Calculated properties

1. CaB6 (110) surface (space group Pm-3m), 11.7 Å thick layer: PBEsol electron work function 5.1 eV [measured: CaB6 (Pm-3m): work function = 2.86 eV (Richardson constant 2.6 A/cm2K2)]
2. TiSnSe4 (space group P3m1), Bi_Ti defect, sublattice concentration 1/4: PBE+D3(BJ) theoretical HOMO-LUMO gap 0.000 eV
3. Sr3MgSe4 (space group Pm-3m): rev-vdW-DF2 electron band mass 0.11 m0
4. Cd4S3O (space group Pm-3m): r2SCAN bulk elastic modulus 91 GPa
5. Ga2AlAs3 (010) surface (space group Imm2), 18.3 Å thick layer: r²SCAN+D3(BJ) (remark: doubtful: it includes the strain energy of another functional's geometry) surface formation energy 0.8 J/m2
6. NbW3Ti2C6 (010) surface (space group C2/m), 4.6 Å thick layer: PBEsol mean density of states in a window of roughly ±0.2 eV centred on E_F 0.512 states/eV per atom
7. ZrSnSe4 (space group Imma), neutral v_Se defect (next to 2 Sn and 1 Zr), 24-atom supercell, elemental reference states: PBE formation energy E_f 0.5 eV
8. Y2O3 (0001) surface (space group R-3c), 5.1 Å thick layer: PBE VBM depth below vacuum 3.3 eV
9. TiCl3, Sn_Ti defect in a sheet, 12.5% Sn doping: PBE EA 5.3 eV
10. In2AlSb3 (100) surface (space group I-4m2), 9.2 Å thick layer: PBEsol+D3(BJ) surface formation energy 0.7 J/m2
11. AlGa3AsP3 (space group R3m), neutral Ga-on-P antisite, 32-atom cell: PBEsol (remark: doubtful: the moment doesn't fit the electron count, so bands are partly filled on this k-mesh) total spin magnetic moment of the cell 0.869 μB, highest spin magnetic moment among all atomic sites 0.145 μB
12. Zn3Al2SnO8 (space group Cm), Ga_Al defect (site 2 of 2), sublattice concentration 1/4: r2SCAN lattice parameter a 17.18 Å, unit cell dimension b 3.200 Å, c-axis lattice parameter 5.539 Å, mean distance between the dopant and its 5 nearest neighbours 1.928 Å, relative change in volume per atom 1.151 %